Calculated properties

MoCp(CO)2(NO) adsorbed on Mo(321) precovered with 10.8 O per nm², 1.67 nm² of surface per periodic cell by RPBE//rev-vdW-DF2 (remark: the same calculation in rev-vdW-DF2 missed its lab check on clean surfaces) => E_ads (negative if bound) 0.01 eV